Computed values

| formula | symmetry | case | functional | remark | result | measured |
|---|---|---|---|---|---|---|
| trigonal yttrium scandium nitride (YSc2N3) | P-3m1, trigonal | (10-10) surface, 5.6 Å film | PET-OMat-S (machine-learned potential) | - | surface energy 2.65 J/m2 | - |
| monoclinic Sn2S2SeTe | Cm, monoclinic | 2D slab, 1 layer | r2SCAN+D3(BJ) | doubtful | work function 5.69 eV | - |
| rhombohedral yttrium oxide (Y2O3) | R-3c, rhombohedral | - | HSE06 | - | calculated band gap 6.06 eV | Y2O3 (cubic, Ia-3): band gap = 5.6 eV |
| C14 ZrAl2 | - | neutral Al_{Zr}, 36-atom cell, Al-rich | WC | doubtful: it includes the strain energy of another functional's geometry | formation energy 0.51 eV | - |
| monoclinic NaLiTaNbO6 | C2, monoclinic | - | LDA | - | hole mass (harmonic mean over directions) 1.832 m_e | - |
| InScO3 | R3c | Pb substituting for In, 1 in 8 | r2SCAN+rVV10 | - | net spin moment of the cell 1 μB; largest spin moment on one atom 0.157 μB | - |
| rhombohedral GeSb2Se2Te2 | R3m, rhombohedral | 2D slab, 1 layer | r2SCAN+rVV10 | - | formation energy -0.11 eV/atom | - |
| monoclinic TaW6 intermetallic | C2/m, monoclinic | - | EAM (force field) | - | shear modulus (Hill average) 141.8 GPa; Young's modulus (Hill average) 365.6 GPa; Poisson's ratio (Hill average) 0.289; longitudinal speed of sound in a polycrystal 5.024 km/s; transverse speed of sound in a polycrystal 2.738 km/s; elastic Debye temperature 360.1 K | - |
| monoclinic Si8GeC3 | Pm, monoclinic | - | GFN1-xTB (tight binding) | - | density of states within about 0.4 eV of the Fermi level 0.278 states/eV per atom | - |
| rhombohedral hafnium niobium titanium silicide (HfNb2TiSi4) | R3m, rhombohedral | neutral V_{Hf}, 32-atom cell, from the pure elements | LAK | doubtful: it includes the strain energy of another functional's geometry | formation energy 3.33 eV | - |
| trigonal CuAl2 intermetallic | P-3m1, trigonal | Ag_{Cu}, 1 in 9 | PBEsol | doubtful | density of states within about 0.4 eV of the Fermi level 0.254 states/eV per atom | - |
| hexagonal diamond Sn | P63/mmc | (10-11) surface, 8.8 Å film, hydrogen-capped | r2SCAN | doubtful: it includes the strain energy of another functional's geometry | surface energy relative to the bulk and H2 molecules 0.508 J/m² | - |
| MoFe2B4 | Immm | - | LDA | - | net magnetic moment 0.19 μB/atom | - |
| FeCo | - | (110) film, about 10 Å thick, with Ru for the outermost Co | PBEsol | - | net magnetic moment 1.96 μB/atom | - |
| monoclinic iridium platinum silicide (IrPtSi2) | P21/m, monoclinic | (010) surface, 7.1 Å film | PBE | doubtful: it includes the strain energy of another functional's geometry | surface energy 1.90 J/m2 | - |
| tetragonal HfZrGe2S2 | P4mm, tetragonal | neutral S_{Ge}, 24-atom cell | PBE | - | mean outward shift of the defect site's first shell of neighbours 0.011 Å; largest shift of a host atom 0.045 Å | - |